DFT results

4H-zinc sulphide, (11-20) in-plane biaxial strain of +1%, no out-of-plane cell relaxation by GW (G0W0@r2SCAN) → theoretical minimum direct band gap 3.400 eV, median of the energy distribution of optical transitions 7.598 eV; vs measured: unstrained ZnS (4H, P63mc): band gap 3.85 eV
NbMnNi2 [I4/mmm] by MACE-MPA-0 (machine-learned potential) (remark: without LO-TO splitting) → top zone-centre optical mode 249 cm^-1
Ta4Se3S5 [Cm], Cm ordered phase, 50% dissimilar pairs by TM (remark: doubtful: it includes the strain energy of another functional's geometry) → ΔEf -1.0 eV per atom
LaIrAs [I41md], -3% axial strain in the [100] direction by DFT-r2SCAN → average volume per atom 22 Å^3/atom
La4In5Se13 [Pbam] by DFT-PBEsol → theoretical Eg 0.0 eV
COSe [R3m], under biaxial strain of +4.5% in the (10-10) plane by GLLB-SC (remark: doubtful) → orientationally averaged effective hole mass (harmonic average) 3.003 m₀
C14H8Fe2N6O4S4 [P-1], pressurized to 4 GPa by DFT (LDA) → maximum spin magnetic moment on a single atom 1.567 μ_B
Ti4AlGeC2 [P-6m2] by DFT-r2SCAN → ΔEf -0.9 eV per atom